Simulation summary

HSE06 predicts that antimony-doped ZrO2, monoclinic P21/c polymorph, 12.5% cation-site substitution, 3.12% of O sites vacant as compensation (stress-free, one quasi-random Zr28Sb4O62 cell) (remark: not checked against measurements) has a mean optical permittivity of 4.69. ωB97M-V/SMD//B3LYP-D4 gives the second intermediate in the aqueous cleavage of the Ge-O bond of GeF3-OSiH3 (a cluster model of SiGe's oxide) by water (3 further explicit waters, in pure water, associative path; at this point: adduct) a Ge-O Wiberg bond order (bond to the leaving group) of 0.64, an intrinsic atomic orbital charge on the central Ge of 1.83 e and an intrinsic atomic orbital charge on the leaving O of -1.00 e.